Computed values

r²SCAN+rVV10 run on c-ZrO2 (100) slab in vacuum (Fm-3m, 4 cation layers), pristine surface (remark: not checked against measurements; the film left that phase as it relaxed, and what it became depends on the search) finished: interlayer spacing between cation layers 1 and 2 (numbered from the surface, averaged over both faces) = 2.652 Å, interlayer spacing between cation layers 2 and 3 (numbered from the surface, averaged over both faces) = 2.642 Å
r²SCAN+rVV10 run on unsupported (100) nanosheet comprising 8 cationic layers of t-HfO2 (P42/nmc), top and bottom surfaces each with 3 HCl added per 37 Å², Miller indices of the 3.6 × 3.6 × 5.2 Å cell (remark: not checked against measurements) finished: interlayer spacing between cation layers 1 and 2 (numbered from the surface, averaged over both faces) = 1.583 Å, interlayer spacing between cation layers 2 and 3 (numbered from the surface, averaged over both faces) = 1.903 Å, interlayer spacing between cation layers 3 and 4 (numbered from the surface, averaged over both faces) = 1.744 Å, interlayer spacing between cation layers 4 and 5 (numbered from the surface, averaged over both faces) = 1.808 Å
r²SCAN+rVV10 run on a free-standing (011) film of 12 cation layers cut from polar orthorhombic (Pca21) Hf0.5Zr0.5O2, polar axis c, Hf and Zr in alternate planes, bare, faces named by its polarization as cut (remark: not checked against measurements; the film left that phase as it relaxed, and what it became depends on the search) finished: distance between cation planes 1 and 2, counting from the positively polarised side = 1.137 Å, distance between cation planes 2 and 3, counting from the positively polarised side = 2.490 Å, distance between cation planes 3 and 4, counting from the positively polarised side = 1.298 Å, distance between cation planes 4 and 5, counting from the positively polarised side = 2.355 Å, distance between cation planes 5 and 6, counting from the positively polarised side = 1.351 Å, distance between cation planes 6 and 7, counting from the positively polarised side = 2.326 Å